Computed values

Compound & Symmetry & Theory & Result \\
\hline
Ti$_{2}$B$_{2}$C & P6$_{3}$/mmc & r²SCAN & mass density 4.67 g/cm³; energy relative to competing phases 16 meV per atom; cohesive energy (E$_{coh}$) 6.92 eV per atom; electronic DOS g(E$_{F}$) 0.11 per eV per atom \\
Bi$_{3}$MnSr$_{4}$O & P4/nmm & r²SCAN & mass density 6.24 g/cm³; energy relative to competing phases 106 meV per atom; cohesive energy (E$_{coh}$) 3.49 eV per atom; electronic DOS g(E$_{F}$) 0.27 per eV per atom \\
SiC$_{2}$F$_{5}$ & C2/m & r2SCAN+rVV10 & mass density 2.15 g/cm³; energy relative to competing phases 48 meV per atom; cohesive energy (E$_{coh}$) 5.48 eV per atom; electronic DOS g(E$_{F}$) 0.00 per eV per atom \\
NiPt3O6 & Cmmm & r²SCAN & mass density 11.03 g/cm³; energy relative to competing phases 13 meV per atom; cohesive energy (E$_{coh}$) 4.61 eV per atom \\
C$_{5}$H$_{5}$NCl$_{2}$ & Cm & r2SCAN+D4 & mass density 1.49 g/cm³; energy relative to competing phases 361 meV per atom \\
IrBS3 & C2/m & r²SCAN & mass density 6.59 g/cm³; energy relative to competing phases 158 meV per atom; cohesive energy (E$_{coh}$) 4.78 eV per atom \\
BeGa2S4 & I-4 & r2SCAN+rVV10 & mass density 3.47 g/cm³; energy relative to competing phases 5 meV per atom; cohesive energy (E$_{coh}$) 4.13 eV per atom \\
Zr$_{2}$AgNaF$_{11}$ & P-1 & r²SCAN & mass density 3.78 g/cm³; energy relative to competing phases 27 meV per atom; cohesive energy (E$_{coh}$) 5.03 eV per atom \\